DFT results

EAM (force field) predicts that Co2AlFe [P4/mmm] has a mixing energy relative to CoFe and CoAl in the Pm3̄m structure of -84.72 meV/atom.

PET-OMat-S (machine-learned potential) predicts that Co₄AlFe₃ [Im3̄m] has a mixing energy relative to CoFe and CoAl in the Pm3̄m structure of 7.360 meV/atom.